DFT results

TPSS predicts that cadmium replacing aluminum in In2AlSb3 (I-4m2) (1 in 5) has a theoretical HOMO-LUMO gap of 0.000 eV.

DFT (PBEsol) gives Th4O4SeS3 (I4mm) a theoretical band gap of 0.82 eV.

PET-MAD-S 1.6 (machine-learned potential) predicts that InB5N6 (P31m) has an atomic volume of 7.1 Å3/atom.

revPBE predicts that Ba3Si4 (P42/mnm) has a theoretical HOMO-LUMO gap of 0.022 eV.